DFT results

We ran RPBE molecular dynamics on one impact of a neutral 50 eV Ar atom on GaN(0001) with 0.75 ML Cl (three per four top-layer Ga atoms) (normal incidence, impact parameter 1.42 Å to Cl (1.8 Å above the top) and 0.16 Å to Ga (0.1 Å below the top), slab at 0 K) (remark: not checked against measurements; one trajectory, not a mean) and found that its KE of reflected Ar is 7.51 eV and its E_out/E_in for reflected Ar is 15.0 %.

When one impact of a neutral 25 eV Ar atom on two-dimensional WSe₂ monolayer (normal incidence, impact line 0.51 Å from a top Se atom and 1.48 Å from a W atom 1.7 Å below the top, slab at 0 K) is calculated with r2SCAN molecular dynamics (remark: not checked against measurements; one trajectory, not a mean), the KE of reflected Ar is 6.98 eV, the E_out/E_in for reflected Ar is 27.9 %, the off-normal exit angle of the reflected Ar projectile is 31 deg and the lab-frame scattering angle of reflected Ar w.r.t. its incident direction is 149 deg.

When one impact of a neutral 25 eV Ar atom on Si(111), with one H on each top Si atom, after 5.2 exchanges per nm² of H for Br (incident along the normal, on a line that passes 0.73 Å from Br 2.2 Å above the top and 0.72 Å from Si at the top, slab at 0 K) is calculated with r2SCAN molecular dynamics (remark: not checked against measurements; one trajectory, not a mean), the KE of reflected Ar is 6.35 eV, the E_out/E_in for reflected Ar is 25.4 %, the off-normal exit angle of the reflected Ar projectile is 31 deg and the lab-frame scattering angle of reflected Ar w.r.t. its incident direction is 149 deg.

We ran r2SCAN molecular dynamics on one impact of a neutral 50 eV Ar atom on free monolayer of h-BN (incident at 75° from the normal, on a line that passes 1.75 Å from N at the top and 1.78 Å from B at the top, slab at 0 K) (remark: not checked against measurements; one trajectory, not a mean) and found that its KE of reflected Ar is 45.53 eV, its E_out/E_in for reflected Ar is 91.1 %, its off-normal exit angle of the reflected Ar projectile is 76 deg and its lab-frame scattering angle of reflected Ar w.r.t. its incident direction is 29 deg.

We ran r2SCAN molecular dynamics on one impact of a neutral 25 eV Ar atom on hydroxylated monoclinic HfO2(-111), with 2.3 terminal OH and 2.3 bridging OH per nm², after adding 6.1 HF per nm² (incident along the normal, aimed at a point 0.1 Å from the highest Hf atom, on a line that passes 1.56 Å from H 0.9 Å above the top and 1.62 Å from H 0.8 Å above the top, slab at 0 K) (remark: not checked against measurements; the total energy wasn't well conserved; one trajectory, not a mean) and found that its KE of reflected Ar is 0.09 eV, its E_out/E_in for reflected Ar is 0.4 %, its kinetic energy of the HF ejected from the front is 1.94 eV and its rotational and vibrational kinetic energy of the HF ejected from the front (as it comes clear) is 0.05 eV.